Formula, System, Functional, Remark, Result
Si(110) slab with one H adsorbed on each Si atom of the top layer, "reaction Si-H* + MoO2Cl2 → Si-Cl* + MoHO2Cl, supercell area 1.25 nm², p_gas = 10 Pa", transition-state theory on rev-vdW-DF2//r2SCAN+rVV10, this method missed its lab check on sticking probabilities; with estimated vibrations, "log k (base 10, k in s⁻¹) for the surface reaction from the adsorbed state at 250 °C -0.3"
amorphous TiO2 surface with an OH density of 4.1 nm⁻², "reaction MoCl5 → MoCl4* + Cl* at a full inhibitor layer of acetylacetone (enol) (bound by Hacac + OH* → C5H7O2* + H2O; 2.0 per nm²), less one molecule per cell,, supercell area 1.46 nm², p_gas = 10 Pa", transition-state theory on rev-vdW-DF2//r2SCAN+rVV10, "not checked against measurements; from a constrained structure, not a true saddle; one patch of a glass that a learned potential made; the true top may be higher; with estimated vibrations", "log k (base 10, k in s⁻¹) for the surface reaction from the adsorbed state at 400 °C 7.4"
"hydroxylated monoclinic ZrO2(-111), with 4.5 bridging OH per nm²", "reaction Hf(NMe2)4 → Hf(NMe2)3* + NMe2* (Hf(NMe2)4 = tetrakis(dimethylamido)hafnium), 1.33 nm² cell, gas at 10 Pa", transition-state theory on optB88-vdW//r2SCAN+rVV10, r2SCAN+rVV10 missed its lab check on sticking probabilities; includes a rearrangement of the surface; with estimated vibrations, "log k (base 10, k in s⁻¹) for the surface reaction from the adsorbed state at 250 °C 2.0"
amorphous HfO2 with 6.7 OH per nm², "reaction [C5H9O2]* + Hf(NMe2)4 → NMe2* + [C5H9O2]Hf(NMe2)3* (Hf(NMe2)4 = tetrakis(dimethylamido)hafnium) at a full inhibitor layer of pivalic acid (bound by tBuCOOH + OH* → C5H9O2* + H2O; 3.3 per nm²), less one molecule per cell,, 1.19 nm² cell, gas at 10 Pa", transition-state theory on ωB97M-V//r2SCAN+rVV10, "not checked against measurements; from a constrained structure, not a true saddle; one patch of a glass that a learned potential made; with estimated vibrations", "log k (base 10, k in s⁻¹) for the surface reaction from the adsorbed state at 250 °C 0.8"
bare W(110), "reaction EtOH → C2H5O* + H* (by C-H scission; EtOH = ethanol), 1.13 nm² cell, gas at 10 Pa", transition-state theory on optB88-vdW//r2SCAN+rVV10, r2SCAN+rVV10 missed its lab check on sticking probabilities; with estimated vibrations, "log k (base 10, k in s⁻¹) for the surface reaction from the adsorbed state at 250 °C 6.6"
"AlN(0001), with NH2 on three in four of the top Al atoms and NH3 on the rest", "reaction N-H* + Ru(C6H6)(chd) → N-Ru(C6H6)(chd·H)* (Ru(C6H6)(chd) = (benzene)(1,3-cyclohexadiene)ruthenium), 1.00 nm² cell, gas at 10 Pa", transition-state theory on ωB97M-V//r2SCAN+rVV10, r2SCAN+rVV10 missed its lab check on sticking probabilities; a lower path may exist; the polar slab has an unscreened field, "log k (base 10, k in s⁻¹) for the surface reaction from the adsorbed state at 250 °C -13.0"
amorphous Ta2O5 surface with an OH density of 4.7 nm⁻², "reaction Si(nPr)(OMe)3 → Si(nPr)(OMe)2* + OMe* (Si(nPr)(OMe)3 = trimethoxy(propyl)silane), supercell area 1.27 nm², p_gas = 10 Pa", transition-state theory on ωB97M-V//r2SCAN+rVV10, r2SCAN+rVV10 missed its lab check on sticking probabilities; one patch of a glass that a learned potential made; the slab has a lower form, "log k (base 10, k in s⁻¹) for the surface reaction from the adsorbed state at 250 °C 4.0"
"native cobalt oxide, modelled as wurtzite CoO(0001) with 5.7 bridging OH/nm²", "reaction [C6H5N]H* + Hf(NMe2)4 → [C6H5N]Hf(NMe2)3* + HNMe2 (Hf(NMe2)4 = tetrakis(dimethylamido)hafnium) at a full inhibitor layer of aniline (bound by aniline + OH* → C6H6N* + H2O; 3.6 per nm²), supercell area 1.40 nm², p_gas = 10 Pa", transition-state theory on HSE06-D3(BJ)//r2SCAN+rVV10, not checked against measurements; with estimated vibrations, "log k (base 10, k in s⁻¹) for the surface reaction from the adsorbed state at 250 °C -20.2"
bare (100) face of TiN, "reaction [C5H7O2]* + Ru(EtCp)2 → EtCp* + [C5H7O2]Ru(EtCp)* (Ru(EtCp)2 = bis(ethylcyclopentadienyl)ruthenium) at a full inhibitor layer of acetylacetone (enol) (bound by Hacac → C5H7O2* + ½ H2; 3.4 per nm²), less one molecule per cell,, supercell area 1.78 nm², p_gas = 10 Pa", transition-state theory on optB88-vdW//r2SCAN+rVV10, "not checked against measurements; a structure isn't fully relaxed; from a constrained structure, not a true saddle; its electronic state is in doubt; with estimated vibrations", "log k (base 10, k in s⁻¹) for the surface reaction from the adsorbed state at 250 °C -30.7"
amorphous Si3N4 surface with 4.3 NH2 nm⁻² and 4.3 NH nm⁻², "reaction N-[C3H7Cl2Si]* + HfCl4 → N-HfCl3* + [C3H7Cl2Si]Cl at a full inhibitor layer of trichloro(propyl)silane (bound by Si(nPr)Cl3 + H* → SiC3H7Cl2* + HCl; 2.6 per nm²), supercell area 1.16 nm², p_gas = 10 Pa", transition-state theory on ωB97M-V//r2SCAN+rVV10, not checked against measurements; a higher saddle may lie on the way; its edge-sharing tetrahedra may be unusually reactive; one patch of a glass that a learned potential made; the slab has a lower form; with estimated vibrations, "log k (base 10, k in s⁻¹) for the surface reaction from the adsorbed state at 250 °C -15.4"
bare Cu(111), "reaction AlMe2(OiPr) → AlMe2* + OiPr* (AlMe2(OiPr) = isopropoxodimethylaluminium), 0.88 nm² cell, gas at 10 Pa", transition-state theory on optB88-vdW//r2SCAN+rVV10, r2SCAN+rVV10 missed its lab check on sticking probabilities; with estimated vibrations, "log k (base 10, k in s⁻¹) for the surface reaction from the adsorbed state at 250 °C 4.1"
bare molybdenum(110), "reaction AlEt3 → AlEt2* + Et* (AlEt3 = triethylaluminium) at a full inhibitor layer of butanethiol (bound by BuSH → C4H9S* + ½ H2; 5.9 per nm²), supercell area 1.54 nm², p_gas = 10 Pa", transition-state theory on rev-vdW-DF2//r2SCAN+rVV10, "not checked against measurements; a higher saddle may lie on the way; an unconfirmed saddle; the inhibitors move aside, over an unknown barrier; with estimated vibrations", "log k (base 10, k in s⁻¹) for the surface reaction from the adsorbed state at 250 °C -20.6"
"amorphous Si2N2O slab bearing NH2 (1.7 nm⁻²), OH (3.4 nm⁻²) and NH (3.4 nm⁻²)", "reaction N-H* + MoF6 → N-MoF5* + HF, supercell area 1.18 nm², p_gas = 10 Pa", transition-state theory on optB88-vdW//r2SCAN+rVV10, r2SCAN+rVV10 missed its lab check on sticking probabilities; includes a surface proton's move; its edge-sharing tetrahedra may be unusually reactive; one patch of a glass that a learned potential made; the slab has a lower form; with estimated vibrations, "log k (base 10, k in s⁻¹) for the surface reaction from the adsorbed state at 250 °C 2.8"
amorphous Al2O3 surface with an OH density of 7.2 nm⁻², "reaction O-[C4H12NSi]* + MoO2Cl2 → O-MoOCl2(O[C4H12NSi])* at a full inhibitor layer of bis(dimethylamino)dimethylsilane (bound by SiMe2(NMe2)2 + H* → SiC4H12N* + C2H7N; 1.8 per nm²), supercell area 1.11 nm², p_gas = 10 Pa", transition-state theory on rev-vdW-DF2//r2SCAN+rVV10, not checked against measurements; one patch of a glass that a learned potential made; the slab has a lower form; with estimated vibrations, "log k (base 10, k in s⁻¹) for the surface reaction from the adsorbed state at 400 °C -1.6"
amorphous SiO2 surface with an OH density of 4.1 nm⁻², "reaction Mo(CO)6 → Mo(CO)5* + CO at a full inhibitor layer of 1,2,4-triazole (bound by triazole + OH* → C2H2N3* + H2O; 3.4 per nm²), less one molecule per cell,, supercell area 1.45 nm², p_gas = 10 Pa", transition-state theory on ωB97M-V//r2SCAN+rVV10, not checked against measurements; one patch of a glass that a learned potential made; the slab has a lower form; with estimated vibrations, "log k (base 10, k in s⁻¹) for the surface reaction from the adsorbed state at 250 °C -3.6"
bare Ru(0001), "reaction C5HF6O2* + H2 → Hhfac + H* at a full inhibitor layer of hexafluoroacetylacetone (enol) (bound by Hhfac → C5HO2F6* + ½ H2; 2.5 per nm²), 1.57 nm² cell, gas at 10 Pa", transition-state theory on rev-vdW-DF2//r2SCAN+rVV10, r2SCAN+rVV10 missed its lab check on layers' densities and losses; the adsorbed molecule has a nearly broken bond; with estimated vibrations, "log k (base 10, k in s⁻¹) for the surface reaction from the adsorbed state at 250 °C 8.4"
bare tantalum(110), "reaction HfCl4 → HfCl2* + Cl* + Cl* (in which further bonds part too), supercell area 1.23 nm², p_gas = 10 Pa", transition-state theory on optB88-vdW//r2SCAN+rVV10, r2SCAN+rVV10 missed its lab check on sticking probabilities; a higher saddle may lie on the way, "log k (base 10, k in s⁻¹) for the surface reaction from the adsorbed state at 250 °C 12.7; log10 of the reaction probability per surface collision at 250 °C 0.0"
bare Co(0001), "reaction Hf(NMe2)4 → Hf(NMe2)3* + NMe2* (Hf(NMe2)4 = tetrakis(dimethylamido)hafnium) at a full inhibitor layer of butanethiol (bound by BuSH → C4H9S* + ½ H2; 6.1 per nm²), less one molecule per cell,, 1.47 nm² cell, gas at 10 Pa", transition-state theory on optB88-vdW//r2SCAN+rVV10, "not checked against measurements; a structure isn't fully relaxed; a surface atom is drawn up, over an unknown barrier; from a constrained structure, not a true saddle; with estimated vibrations", "log k (base 10, k in s⁻¹) for the surface reaction from the adsorbed state at 250 °C -35.4"
Cu2O(100) with 5.6 bridging OH per nm² (a model of copper's native oxide), "reaction butanal → C4H7O* + H* (by C-H scission), 1.43 nm² cell, gas at 10 Pa", transition-state theory on HSE06-D3(BJ)//r2SCAN+rVV10, r2SCAN+rVV10 missed its lab check on sticking probabilities; with estimated vibrations, "log k (base 10, k in s⁻¹) for the surface reaction from the adsorbed state at 250 °C -4.0"
"disordered RuO2 layer on Ru(0001), with 3.8 OH per nm² (a model of ruthenium's native oxide)", "reaction [C6H6N]* + Ru(tmm)(CO)3 → [C6H6N]Ru(tmm)(CO)2* + CO (Ru(tmm)(CO)3 = tricarbonyl(trimethylenemethane)ruthenium) at a full inhibitor layer of aniline (bound by aniline + OH* → C6H6N* + H2O; 3.8 per nm²), less one molecule per cell,, 1.57 nm² cell, gas at 10 Pa", transition-state theory on optB88-vdW//r2SCAN+rVV10, "not checked against measurements; a spectator ligand has slipped on or left its metal; from a constrained structure, not a true saddle; its electronic state is in doubt; one patch of a glass that a learned potential made; the true top may be higher; with estimated vibrations", "log k (base 10, k in s⁻¹) for the surface reaction from the adsorbed state at 250 °C -13.4"
"amorphous WO3 with an OH density of 4.1 nm⁻², as a model of native W oxide", "reaction O-H* + Ru(tmm)(CO)3 → O-Ru(CO)3(tmm·H)* (Ru(tmm)(CO)3 = tricarbonyl(trimethylenemethane)ruthenium) at a full inhibitor layer of acetic acid (bound by AcOH + OH* → C2H3O2* + H2O; 3.4 per nm²), supercell area 1.46 nm², p_gas = 10 Pa", transition-state theory on rev-vdW-DF2//r2SCAN+rVV10, not checked against measurements; an unconfirmed saddle; one patch of a glass that a learned potential made; with estimated vibrations, "log k (base 10, k in s⁻¹) for the surface reaction from the adsorbed state at 250 °C 0.2"
"amorphous MoO3 with an OH density of 4.1 nm⁻², as a model of native Mo oxide", "reaction Hf(NMe2)4 → Hf(NMe2)3* + NMe2* (Hf(NMe2)4 = tetrakis(dimethylamido)hafnium) at a full inhibitor layer of acetic acid (bound by AcOH + OH* → C2H3O2* + H2O; 4.1 per nm²), supercell area 1.46 nm², p_gas = 10 Pa", transition-state theory on rev-vdW-DF2//r2SCAN+rVV10, "not checked against measurements; a lower path may exist; from a constrained structure, not a true saddle; includes a rearrangement of the surface; one patch of a glass that a learned potential made; other bonds change too; the reference layer relaxed to a lower form; with estimated vibrations", "log k (base 10, k in s⁻¹) for the surface reaction from the adsorbed state at 250 °C 8.0"